DFT results

| crystal | symmetry | system | theory | remark | result |
|---|---|---|---|---|---|
| amorphous oxide of Ga and Zn in the atomic ratio 5:1 | - | Ga atom (bonded to 5 O; 3.97 Å from the defect) at interstitial H (charge -1; as H on metal; nearest metals Ga at 1.7 Å, Ga at 2.0 Å, Ga at 2.2 Å, Ga at 2.7 Å and Ga at 2.9 Å) | r²SCAN | such values missed their lab check; a learned potential made the glass; usually not the lowest form at this charge | nuclear quadrupole coupling constant C_Q of ⁷¹Ga 19.8 MHz; EFG tensor asymmetry 0.14 |
| single N-for-Mo substitution in the uppermost atomic plane of Mo(110) | - | N relaxes off the site | r2SCAN+rVV10 on rescaled rev-vdW-DF2 geometries | the same calculation in rev-vdW-DF2 missed its lab check on pure metals; metastable, as the impurity lies lower away from the site | substitution energy E_sub with NH3 gas minus 3/2 H2 as the N reservoir and solid Mo as the Mo reservoir 0.58 eV; segregation energy ΔE_seg referenced to a like site 4.4 Å beneath the surface (negative values favour this site) -2.02 eV |
| the gas-phase reaction Cr(CO)5(OH2) → Cr(CO)4(OH2) + CO | - | - | a collision-limit estimate on r2SCAN-D4//PBE0-D3(BJ) | not checked against measurements; a structure keeps a stray imaginary mode | upper-bound log10 k(p→∞) at 200 °C, with k in s⁻¹ 0.9; upper-bound log10 k(p→∞) at 300 °C, with k in s⁻¹ 3.8; upper-bound log10 k(p→∞) at 400 °C, with k in s⁻¹ 5.9 |
| dissociation of SiHCl2* into SiCl2* and H* on Si-terminated hexagonal MoSi2(10-11) | - | - | rev-vdW-DF2 | this method missed its lab check; the saddle is mainly another motion than the bond's breaking | activation energy (Ea) relative to the adsorbed reactant state 0.00 eV |
| clean Ge(111)-2×2 with adatoms | - | reaction GeH4(g) → GeH3* + H* (dissociative adsorption; GeH3 goes to the Ge rest atom and H to the Ge adatom) at an adatom and the nearest rest atom (bare Ge and bare Ge), 1.66 nm² cell | RPBE//r2SCAN+rVV10 | r2SCAN+rVV10 missed its lab check on barriers | Ea from the adsorbed state 1.00 eV; apparent activation energy (TS relative to the separated reactants) 1.14 eV; reverse barrier 1.50 eV; energetic span of the reaction path (largest rise from any state to a later one) 1.14 eV |
| a-SiOC (9 at.% C, H-free, Si42C10O64 supercell) | - | reaction Si-C + NH3 → Si-NH2 + H-C of one molecule with one Si-C bond, at one 1.89 Å bond picked as typical, with the attacked Si bonded to 3 O and 1 C, and the leaving C to 4 Si at angles of 107°, 114° and 117° to the bond | transition-state theory on r2SCAN+rVV10 | not checked against measurements; the glass is a bond-switching model; other bonds change too; no tunnelling or back reaction | log10 per-bond rate (s⁻¹, equilibrated with 1 bar of gas, 400 °C) -17.3; log10 per-bond rate (s⁻¹, equilibrated with 1 bar of gas, 900 °C) -8.0 |
| bare Si0.75Ge0.25(001)-2×1 surface, epitaxially strained to silicon (−1.0%) | - | reaction SiH2Cl2(g) → SiHCl2* + H* (dissociative adsorption) at the two atoms of one dimer (bare Si and bare Si), 2.36 nm² cell | transition-state theory on r2SCAN+rVV10 | this method missed its lab check on barriers; one random arrangement of the alloy | log10 of the reaction rate per free site in s⁻¹ from the gas at 1 Torr and 400 °C 1.6; log10 of the reaction rate per free site in s⁻¹ from the gas at 1 Torr and 600 °C 1.7; log10 of the reaction rate per free site in s⁻¹ from the gas at 1 Torr and 800 °C 1.7; log10 of the reaction rate per free site in s⁻¹ from the gas at 1 Torr and 1000 °C 1.8; log10 k_ads→TS (k in s⁻¹) at 400 °C 9.9; log10 k_ads→TS (k in s⁻¹) at 600 °C 10.4 |
| the gas-phase dissociation GaMe2(NHtBu)⁻ → GaMe2 + NHtBu⁻ | - | - | ωB97M-V//ωB97X-D3(BJ) | not checked against measurements; the ion is at best metastable | energy of dissociation at 0 K 2.71 eV |
| conversion of the ring species cyclo[CH2CH2CH2CHCH]* to cyclo[CH2CH2CHCHCH]* with release of H* onto Ru(10-15) | - | - | r2SCAN+rVV10//rev-vdW-DF2 | not checked against measurements | energy change of the surface reaction, each species adsorbed on its own -0.50 eV |
| BaAg5 | P6/mmm | - | RPBE | not checked against measurements | electron-phonon interaction constant lambda 0.478; λtr along the a axis 0.518; λtr along the c axis 0.525; logarithmic average phonon frequency ω_log 7.07 meV |
| atomic F adsorbed on Co/Si-terminated CoSi(100) | - | - | RPBE//rev-vdW-DF2 | the same calculation in rev-vdW-DF2 missed its lab check | adsorption energy (negative values indicate binding) -4.60 eV; formation energy with HF(g) and H2(g) as reference states -0.92 eV |
| H12Si108 model of a-Si:H with 10% H | - | reaction Si-Si + HF → Si-F + H-Si of one molecule with one Si-Si bond, at one 2.45 Å bond picked for a low transition state, with the attacked Si bonded to 4 Si, and the leaving Si to 4 Si at angles of 102°, 114° and 118° to the bond | r2SCAN+rVV10 | this method missed its lab check on reaction energies; a learned potential made the glass; some cells of the glass have a lower form | energy change on reaction, starting from the free gas and the gas-free glass (negative when favoured) -0.82 eV |
| α-Al2O3 | R-3c | F replacing O (F(O)), in its lowest form at each charge | HSE06 | not checked against measurements | (+1/-1) charge transition level above the VBM at -1.5% hydrostatic volume change 7.613 eV; (+1/-1) charge transition level above the VBM at +1.5% hydrostatic volume change 7.472 eV; thermodynamic transition level ε(+1/-1) relative to the valence band maximum under -2% biaxial strain in the (001) plane 7.669 eV; thermodynamic transition level ε(+1/-1) relative to the valence band maximum under +2% biaxial strain in the (001) plane 7.168 eV; Fermi level above EV at which the stable charge state changes between +1 and -1, for the lowest-energy defect orientation at -1% strain under uniaxial stress along [100] 7.548 eV; Fermi level above EV at which the stable charge state changes between +1 and -1, for the lowest-energy defect orientation at +1% strain under uniaxial stress along [100] 7.457 eV |
| bare monoclinic HfO2(-111) | - | surface Hf atom (bonded to 6 O, and to Xe of the adsorbate; 1.2 Å below the adsorbate-free surface's top heavy atom) beside reacted XeF2 (split into Xe (on Hf) and 2 × F (on Hf)), coverage 0.76 per nm² | r2SCAN on r2SCAN+rVV10 geometries | other products may be lower | Bader effective charge of hafnium in the ground state 2.59 e; q_Bader(Hf) with the core hole (hole charge included) 2.71 e |
| inward P diffusion step at the NiSi(111) surface terminated by Ni and Si | - | axes b < a < c, 1.3 P atoms/nm², from its most stable site on the surface to that up to 2.15 Å deep | rev-vdW-DF2 | not checked against measurements; the saddle leads to a state with a displaced host atom | prefactor of the rate constant at 300 °C 2.8e+12 s⁻¹ |
| RuAl | Pm-3m | in tension along [111], other stresses relaxed | RPBE | - | true tensile stress at 1% strain 2.83 GPa; true tensile stress at 2.5% strain 6.57 GPa; true tensile stress at 5% strain 11.7 GPa; true tensile stress at 7.5% strain 15.5 GPa; true tensile stress at 10% strain 18.1 GPa; true tensile stress at 12.5% strain 19.9 GPa |